First-principles data

Crystal; Symmetry; System; Method; Remark; Result; measured
orthorhombic Sc₆IrCo₅; Cmmm; -; r2SCAN; doubtful; K0 111 GPa; -
L12 trinickel aluminide; -; uniaxial strain ∥ [111]: +0.8%; vdW-DF2; -; theoretical band gap 0.00 eV; unstrained Ni3Al (Cu3Au type, Pm-3m): band gap = 0 eV (a metal, no gap)
Mn2Rh3Sb; P-3m1; -; AM05; -; magnetic moment per atom 1.55 μB/atom; -
cubic SrP₆; Pm3̄m; -; r2SCAN; -; "theoretical density 2.304 g/cm³; mean nearest-neighbour distance 2.316 Å; lattice parameter a 5.820 Å; mean P-site bond distance (CN = 5) 2.562 Å"; -
tetragonal VIr; P4/mmm; fixed VCu cell; PBEsol; -; K0 480 GPa; -
monoclinic Y₂ZnPtO₆; C2/m; -; LDA; doubtful: it includes the strain energy of another functional's geometry; ΔHf -2.54 eV/atom; -
monoclinic IrRh₅Al₈; P2/m; ε_biax = +1.5% in the (001) plane; PBEsol; -; volume per atom 14.9 A^3/atom; -
hexagonal AuPb; P6₃/mmc; -; WC; -; "electronic density of states near the Fermi level (within about 0.2 eV) 0.329 states/eV per atom; average Fermi velocity 11.92 10⁵ m/s"; -